ωB97M-V//ωB97X-D3(BJ) run on gaseous NiCl2(tmeda), name: dichloro(tetramethylethylenediamine)nickel finished: Ni 3d character of the excess-electron orbital in the rearranged anion = 91 %, Cl 3p character of the excess-electron orbital in the rearranged anion = 8 %, root-mean-square (RMS) radius of the attached electron's orbital in the structurally rearranged anion = 1.1 Å